| crystal | space group | case | theory | remark | result |
|---|---|---|---|---|---|
| TiBaH<sub>4</sub> | R-3m, No. 166 | neutral missing Ba atom, supercell size: 42 atoms | r2SCAN meta-GGA | doubtful: the cells may differ in a second way, such as a distortion that only some of them made, so their differences needn't come from the stated change | mean outward shift of the defect site's first shell of neighbours -0.189 Å; largest shift of a host atom 1.172 Å |
| AlInBSb<sub>3</sub> | Imm2, No. 44 | neutral missing Al atom, supercell size: 30 atoms, reference: pure elements | DFT-LDA | doubtful: it includes the strain energy of another functional's geometry | defect formation energy 1.59 eV |
| MgCN<sub>2</sub> | R-3m, No. 166 | - | HSE06 hybrid DFT | - | theoretical widest gap near the Fermi level 5.124 eV; theoretical gap between filled and empty levels 5.124 eV |
| ZrAuInTe<sub>3</sub> | - | slab model of the (010) surface, thickness: approx. 8 Å, indexing: ordered cell | r2SCAN meta-GGA | - | theoretical band gap 0.00 eV |
| AgIrZrSc | F-43m, No. 216 | neutral missing Ag atom, supercell size: 32 atoms | optB88-vdW | - | density of states within about 0.4 eV of the Fermi level 0.791 states/eV per atom |
| Al<sub>2</sub>CaO<sub>4</sub> | P2<sub>1</sub>/m, No. 11 | substitutional Re impurity at the Al site (site 1 of 2), site fraction 1/8 | GGA-PBEsol | - | substitution energy 7.17 eV |
| NbTa<sub>2</sub>HfC<sub>4</sub> (11-20) surface | R3m, No. 160 | 4.8 Å thick film | HISS | doubtful: it includes the strain energy of another functional's geometry | surface energy 4.01 J/m2 |
| RuAl2 | Fddd | Y substituting for Ru, 1 in 8 | r2SCAN meta-GGA | - | lattice constant a 4.820 Å; lattice constant b 8.185 Å; lattice constant c 8.889 Å; mean distance from the doped site to its 10 nearest neighbours 2.827 Å; change in volume per atom 6.316 % |
| MgPtCuIn | F-43m | (110) surface, 4.5 Å film | HSEsol | - | density of states within about 0.2 eV of the Fermi level 0.430 states/eV per atom |
| Ga<sub>2</sub>PdRu | Fm-3m, No. 225 | substitutional Fe impurity at the Ru site, site fraction 1/8 | r2SCAN+rVV10 | - | substitution energy 0.88 eV |
| Cr2Pd9Sb | P4/mmm | neutral Pd vacancy (site 4 of 4), 24-atom cell | HLE17 | - | density of states within about 0.4 eV of the Fermi level 0.875 states/eV per atom; spin polarisation near the Fermi level 42.84 %; net spin moment of the cell 17.4 μB; largest spin moment on one atom 4.127 μB |
| SnGe4SiN8 | F-43m | neutral O interstitial, 28-atom cell | HSE06 hybrid DFT | - | theoretical widest gap near the Fermi level 2.543 eV; theoretical gap between filled and empty levels 2.543 eV |